r2SCAN+rVV10 predicts that SnMg7Ag2Te10 [P2, no. 3] has a ΔE_f of -0.71 eV/atom. r2SCAN gives Ru3Sc4BaGe [P4/nmm, no. 129] a ΔE_f of -0.66 eV/atom.